Computed values

According to r²SCAN, LiSr₂NSe in P4/mmm has an energy of formation of -1.3 eV/atom.
According to WC, Ta₃RhPt₂ in P4/mmm has an energy of formation of -0.6 eV/atom.